Task: estimate the MS2 result for an ultrathin sheet of O2PbSn (+2% uniaxial strain in its plane, at right angles to a shortest lattice vector, other dimensions held).
Answer: E_vac − E_VBM 4.77 eV

Q: What does r²SCAN give for trigonal CV2 (space group No. 164) (+1.5% biaxial strain in the (0001) plane) (remark: without LO-TO splitting)?
A: The highest-frequency Γ mode without LO–TO splitting is 663 cm-1.

Task: estimate the LDA result for SrCaF4 (space group Imma).
Answer: E_f -4.38 eV atom⁻¹

Task: estimate the LDA result for tetragonal BaHf2O6Pb (space group No. 107).
Answer: V/N 13.9 Å³ per atom

Q: What does AM05 give for PdNi2 (space group Immm) (+0.75% uniaxial strain along [001])?
A: The magnetic moment is 0.58 μB/atom.

Task: estimate the optB88-vdW result for trigonal CCrTaW (space group No. 164) (+2.4% uniaxial strain along [0001]).
Answer: V/N 13.3 Å³ per atom

Task: estimate the GGA-PBEsol result for cubic FeMnO8Ti4 (space group No. 216) (-1% biaxial strain in the (001) plane).
Answer: calculated bandgap 0.00 eV

Task: estimate the GGA-PBEsol result for B1 HLi (+5.4% shear strain between [110] and [001]).
Answer: mean NN distance 1.987 angstrom, minimum distance from H to its nearest neighbors 1.987 angstrom and distance from hydrogen to the furthest atom in its first coordination sphere 1.987 angstrom